Simulation summary

InGaZnO4 (amorphous), O atom (of a hydroxyl; neighbours Zn at 1.95 Å (which has 4 O), In at 2.11 Å (6 O), In at 2.41 Å (6 O); H at 0.979 Å; 0.98 Å from the defect) at interstitial H (charge +1; as a hydroxyl; nearest metals Zn at 2.3 Å, Zn at 2.5 Å, In at 2.5 Å, In at 2.6 Å and In at 2.8 Å); r2SCAN (remark: such values missed their lab check; a learned potential made the glass); NQCC C_Q for ¹⁷O -4.90 MHz; quadrupolar asymmetry 0.33